Calculated properties

GaB4P4Sb (Imm2) by optB88-vdW → DOS within ~0.2 eV of EF 0.025 states/eV per atom